{"compound": "CeSF", "space_group": "P4/nmm, tetragonal", "system": "biaxial ε∥ = +0.75%, (001) plane", "method": "PBEsol", "spin polarization P close to the Fermi level [%]": 95.86, "largest single-site spin moment (m_max) [μ_B]": 0.873, "energy difference ΔE with respect to the unstrained lattice [meV atom⁻¹]": 0.982, "mean biaxial stress (tension positive) [GPa]": 1.186}
{"compound": "CSe2", "space_group": "P4_2/mnm, tetragonal", "method": "optB88-vdW", "V/N [Å³/atom]": 30.1}
{"compound": "Ca2BiI", "space_group": "Imma, orthorhombic", "method": "MACE-MPA-0 (machine-learned potential)", "enthalpy of formation [eV per atom]": -1.16}
{"compound": "Pb4SSe2Te", "space_group": "C2/m", "system": "+0.75% biaxial strain in the (001) plane", "method": "r²SCAN", "V/N [Å³/atom]": 30.3}